Calculated properties

r2SCAN run on Sc-Zr-Sn compound ScZrSn (space group #129) finished: magnetic moment = 0.0 μB/atom
r2SCAN run on Hf-Fe-Al compound Hf4Fe3Al16 (space group #123) finished: magnetic moment = 0.0 μB/atom
r2SCAN run on Tl-2201 (space group #139) finished: magnetic moment = 0.0 μB/atom
r2SCAN+rVV10 run on europium(II) bromide (space group #85) finished: magnetic moment = 2.3 μB/atom
r2SCAN+rVV10 run on francium cerium telluride (FrCeTe2) (space group #166) finished: magnetic moment = 0.0 μB/atom
r2SCAN run on La4MnSn8 (space group Pmm2) finished: magnetic moment = 0.0 μB/atom
r2SCAN run on ScZrCu2 (space group P4/mmm) finished: magnetic moment = 0.0 μB/atom
r2SCAN run on ScHf2Fe9 (space group R-3m) finished: magnetic moment = 1.5 μB/atom